First-principles data

## δ-AuSn, (11-20)-plane biaxial strain: -1.5%
WC results
density of states N(E) averaged over approximately E<sub>F</sub> ± 0.2 eV: 0.330 states/eV per atom
mean carrier speed at the Fermi energy: 11.27 10⁵ m/s
energy relative to the unstrained structure: 4.183 meV atom⁻¹
average of the two in-plane principal stresses (tension taken as positive): -2.042 GPa

## trigonal FeNi<sub>2</sub>O<sub>3</sub> (P-3m1)
DFT (PBE) results
remark: not the ground state
density of states N(E) averaged over approximately E<sub>F</sub> ± 0.2 eV: 0.817 states/eV per atom
spin polarization near the Fermi level: -51.78 %
largest atomic spin magnetic moment: 3.628 Bohr magnetons

## Cu2NiSn (Pm)
LDA (VWN) results
density of states N(E) averaged over approximately E<sub>F</sub> ± 0.2 eV: 0.434 states/eV per atom

## trigonal MoReSe<sub>2</sub>Te<sub>2</sub> (P3m1)
LAK results
density of states N(E) averaged over approximately E<sub>F</sub> ± 0.2 eV: 0.612 states/eV per atom

## trigonal VWSSe<sub>3</sub> (P3m1)
rev-vdW-DF2 results
density of states N(E) averaged over approximately E<sub>F</sub> ± 0.2 eV: 0.569 states/eV per atom
spin polarization near the Fermi level: -2.09 %
largest atomic spin magnetic moment: 0.116 Bohr magnetons

## hexagonal zirconium(III) nitride (ZrN) (P6<sub>3</sub>/mmc), (0001)-plane biaxial strain: -1.5%
DFT-LDA results
density of states N(E) averaged over approximately E<sub>F</sub> ± 0.2 eV: 0.287 states/eV per atom

## cubic Li<sub>2</sub>AgSb (Fm-3m)
DFT (PBEsol) results
density of states N(E) averaged over approximately E<sub>F</sub> ± 0.2 eV: 0.293 states/eV per atom
mean carrier speed at the Fermi energy: 6.511 10⁵ m/s

## trigonal GeHf<sub>3</sub>C<sub>3</sub>Sn (P3m1)
r2SCAN meta-GGA results
density of states N(E) averaged over approximately E<sub>F</sub> ± 0.2 eV: 0.244 states/eV per atom

## A15 V<sub>3</sub>Au (Pm-3n)
DFT (PBEsol) results
density of states N(E) averaged over approximately E<sub>F</sub> ± 0.2 eV: 1.792 states/eV per atom

## HgCdSeTe (R3m)
SCAN results
density of states N(E) averaged over approximately E<sub>F</sub> ± 0.2 eV: 0.481 states/eV per atom
mean carrier speed at the Fermi energy: 5.290 10⁵ m/s

## zinc-blende GaBi (F-43m)
rSCAN results
density of states N(E) averaged over approximately E<sub>F</sub> ± 0.2 eV: 0.057 states/eV per atom

## rhombohedral GaPbTe (R-3m), ε<sub>biax</sub> = -1.5% in the (0001) plane, all other strains zero
rev-vdW-DF2 results
density of states N(E) averaged over approximately E<sub>F</sub> ± 0.2 eV: 0.535 states/eV per atom
energy relative to the unstrained structure: 3.407 meV atom⁻¹
average of the two in-plane principal stresses (tension taken as positive): -1.027 GPa